compound; theory; remark; vacancy-mediated migration barrier of substitutional Cl on Rh sites, as an Cl–vacancy pair [eV]
Cl diffusion in bulk Rh; rev-vdW-DF2; the same calculation in r2SCAN missed its lab check; 2.27